DFT results

r2SCAN+D3(BJ) predicts that LaAuS2O (P21) (remark: doubtful: it includes the strain energy of another functional's geometry) has a mixing energy relative to LaAuO3 and LaAuS3 in the P21/m structure of 62.30 meV atom⁻¹.